{"formula": "Ba3O7Ti2", "sg": "Imm2, no. 44", "xc": "r2SCANh", "calculated smallest valence-to-conduction band gap at the same k-point [eV]": 3.461}